With r2SCAN+rVV10, we obtain for Fd-3m YIr2(111) on P-3m1 Ge2As2Te5(0001) an interface dipole of -0.35 eV.
With r2SCAN+rVV10, we obtain for bismuth scandate (010) (Cc)/calcium zirconate (001) (Pnma) an interface dipole of -0.38 eV.
Calculations on Pm-3m ScRh3(111) on P3221 SiO2(10-10) with r2SCAN+rVV10 yield an interface dipole of -0.49 eV.
With r2SCAN+rVV10, we obtain for I4mm BaSrTi2O6(110) [perovskite (100)] on Pnma BaCO3(101) an interface dipole of 1.41 eV.
With r2SCAN+rVV10, we obtain for Im-3m Fe(111) on Fd-3m Si(111) an interface dipole of -0.41 eV.
With r2SCAN+rVV10, we obtain for SrZrN2(10-14) (R-3m)/calcium tungstate (112) (I4_1/a) an interface dipole of -0.80 eV.
Calculations on iron diarsenide (101) (Pnnm)/AgLaOS(001) (P4/nmm) with r2SCAN+rVV10 yield an interface dipole of -0.56 eV.
Calculations on YNi2(111) (Fd-3m)/molybdenum disulfide (0001) (P6_3/mmc) with r2SCAN+rVV10 yield an interface dipole of -1.31 eV.
Calculations on Zr3GeO8(001) (I-42m)/cadmium sulfide (11-20) (P6_3mc) with r2SCAN+rVV10 yield an interface dipole of 0.14 eV.
Calculations on Pm-3m Sr3BiN(100) on I41/a AgTcO4(001) with r2SCAN+rVV10 yield an interface dipole of -3.30 eV.
With r2SCAN+rVV10, we obtain for LiPd(10-10) (P-6m2)/antimony selenide (100) (Pnma) an interface dipole of -1.62 eV.
Calculations on BaCu2O2(001) (I4_1/amd)/praseodymium scandate (101) (Pnma) with r2SCAN+rVV10 yield an interface dipole of 0.28 eV.
Calculations on cobalt digermanide (110) (Cmce)/lead sulfide (110) (Fm-3m) with r2SCAN+rVV10 yield an interface dipole of 0.45 eV.
With r2SCAN+rVV10, we obtain for P63/mmc AuSn(0001) on F-43m AlSb(111)B an interface dipole of 0.07 eV.
With r2SCAN+rVV10, we obtain for monolayer platinum ditelluride stacked on monolayer palladium diselenide an interface dipole of -0.119 eV.
Calculations on Fd-3m C(100) on Cmcm Sr3Sn2O7(100) with r2SCAN+rVV10 yield an interface dipole of 3.09 eV.
With r2SCAN+rVV10, we obtain for bismuth oxytelluride (103) (I4/mmm)/CdZnTe2(112) (P-4m2) [zincblende (110)] an interface dipole of -0.65 eV.
Calculations on YCo5(0001) (P6/mmm)/silica(101) (I-42d) with r2SCAN+rVV10 yield an interface dipole of -0.58 eV.
With r2SCAN+rVV10, we obtain for Ba2Nb5O9(001) (P4/mmm)/copper niobium selenide (100) (P-43m) an interface dipole of -1.93 eV.
With r2SCAN+rVV10, we obtain for YPt2(110) (Fd-3m)/copper niobium sulfide (110) (P-43m) an interface dipole of -1.61 eV.
With r2SCAN+rVV10, we obtain for AlInAs2(001) (P-4m2) [zincblende (100)]/magnesium germanium arsenide (001) (I-42d) an interface dipole of 0.34 eV.
With r2SCAN+rVV10, we obtain for Ti2AlN(0001) (P6_3/mmc)/gallium arsenate (01-12) (P3_121) an interface dipole of 0.01 eV.
Calculations on cadmium selenide (10-10) (P6_3mc)/magnesium tetraboride (100) (Pnma) with r2SCAN+rVV10 yield an interface dipole of 1.29 eV.
With r2SCAN+rVV10, we obtain for monolayer bismuth selenide stacked on monolayer molybdenum diselenide an interface dipole of 0.049 eV.